DFT results

Formula; Case; Functional; Remark; Result
Hf-doped 2H-MoTe2 (P63/mmc) with 4.17% of Mo sites substituted (5.4×10²⁰ cm⁻³); bulk layered crystal, periodic array of neutral dopants, at the undoped r2SCAN+rVV10 lattice, site symmetry mm2, no spin-orbit coupling; LAK on r²SCAN+rVV10 geometries; "not checked against measurements; another form is close in energy, and other methods may prefer it"; "calculated center of gravity of the majority-spin in-gap impurity band relative to the valence-band maximum 0.71 eV; calculated lower edge of the majority-spin in-gap impurity band relative to the VBM 0.54 eV; calculated height of the majority-spin in-gap dopant band top above the VB edge 0.80 eV; fractional occupation of the majority-spin impurity band in the band gap 0.0 %; Hf character of the majority-spin in-gap impurity band 1 %; weight of the majority-spin in-gap impurity band on the neighbors of Hf 6 %"
rhombohedral (R3m) InGaZnO4 in which 6.25% of the In is replaced by Nb ([Nb] = 7.7×10²⁰ cm⁻³); crystal with Ga and Zn in separate layers, periodic array of neutral dopants, at the undoped r2SCAN lattice, site symmetry 3m, no spin-orbit coupling; TASK on r²SCAN geometries; "not checked against measurements; another form is close in energy, and other methods may prefer it; dopant states pin the Fermi level, so the carrier count is an estimate"; "calculated center of gravity of the majority-spin in-gap impurity band relative to the valence-band maximum 2.60 eV; calculated lower edge of the majority-spin in-gap impurity band relative to the VBM 2.52 eV; calculated height of the majority-spin in-gap dopant band top above the VB edge 2.61 eV; fractional occupation of the majority-spin impurity band in the band gap 100 %; Nb character of the majority-spin in-gap impurity band 77 %; weight of the majority-spin in-gap impurity band on the neighbors of Nb 9 %"
Cl-doped 2H-WS2 (P63/mmc) with 1.56% of S sites substituted (5.7×10²⁰ cm⁻³); bulk layered crystal, periodic array of neutral dopants, at the undoped r2SCAN+rVV10 lattice, site symmetry m, no spin-orbit coupling; LAK on r²SCAN+rVV10 geometries; "not checked against measurements; another form is close in energy, and other methods may prefer it"; "calculated center of gravity of the majority-spin in-gap impurity band relative to the valence-band maximum 0.62 eV; calculated lower edge of the majority-spin in-gap impurity band relative to the VBM 0.58 eV; calculated height of the majority-spin in-gap dopant band top above the VB edge 0.65 eV; fractional occupation of the majority-spin impurity band in the band gap 100 %; Cl character of the majority-spin in-gap impurity band 11 %; weight of the majority-spin in-gap impurity band on the neighbors of Cl 60 %"
HfS2 (P-3m1) with 5.56% As substitution for S (1.7×10²¹ cm⁻³); bulk layered crystal, periodic array of neutral dopants, at the undoped r2SCAN+rVV10 lattice, no spin-orbit coupling; TASK on r²SCAN+rVV10 geometries; "not checked against measurements; its carriers are neither clearly free nor bound; the valence band edge is ill-defined"; "calculated center of gravity of the majority-spin in-gap impurity band relative to the valence-band maximum 0.15 eV; calculated lower edge of the majority-spin in-gap impurity band relative to the VBM -0.08 eV; calculated height of the majority-spin in-gap dopant band top above the VB edge 0.41 eV; fractional occupation of the majority-spin impurity band in the band gap 94 %; As character of the majority-spin in-gap impurity band 28 %; weight of the majority-spin in-gap impurity band on the neighbors of As 15 %"
AlN (P63mc) with Se on 1.39% of the N sites (6.7×10²⁰ cm⁻³); periodic array of neutral dopants, at the undoped r2SCAN lattice, site symmetry m, no spin-orbit coupling; TASK on r²SCAN geometries; not checked against measurements; "calculated center of gravity of the majority-spin in-gap impurity band relative to the valence-band maximum 4.31 eV; calculated lower edge of the majority-spin in-gap impurity band relative to the VBM 4.23 eV; calculated height of the majority-spin in-gap dopant band top above the VB edge 4.34 eV; fractional occupation of the majority-spin impurity band in the band gap 100 %; Se character of the majority-spin in-gap impurity band 0.0 %; weight of the majority-spin in-gap impurity band on the neighbors of Se 23 %"
hexagonal ZnO (P63mc) with Tl substituting for 2.78% of the Zn atoms (1.2×10²¹ cm⁻³); neutral dopants in a periodic supercell, undoped r2SCAN lattice parameters, without SOC; TASK on r²SCAN geometries; "not checked against measurements; its carriers are neither clearly free nor bound"; "calculated center of gravity of the majority-spin in-gap impurity band relative to the valence-band maximum 1.63 eV; calculated lower edge of the majority-spin in-gap impurity band relative to the VBM 1.21 eV; calculated height of the majority-spin in-gap dopant band top above the VB edge 1.72 eV; fractional occupation of the majority-spin impurity band in the band gap 97 %; Tl character of the majority-spin in-gap impurity band 34 %; weight of the majority-spin in-gap impurity band on the neighbors of Tl 45 %"
γ-InSe (R3m) with Sn on 2% of the In sites (3.4×10²⁰ cm⁻³); bulk layered crystal, periodic array of neutral dopants, site beside 3 Se and 1 In (in its layer's upper half, along z), at the undoped r2SCAN+rVV10 lattice, site symmetry m, no spin-orbit coupling; TASK on r²SCAN+rVV10 geometries; "not checked against measurements; another form is close in energy, and other methods may prefer it"; "calculated center of gravity of the majority-spin in-gap impurity band relative to the valence-band maximum 0.93 eV; calculated lower edge of the majority-spin in-gap impurity band relative to the VBM 0.84 eV; calculated height of the majority-spin in-gap dopant band top above the VB edge 0.95 eV; fractional occupation of the majority-spin impurity band in the band gap 100 %; Sn character of the majority-spin in-gap impurity band 21 %; weight of the majority-spin in-gap impurity band on the neighbors of Sn 48 %"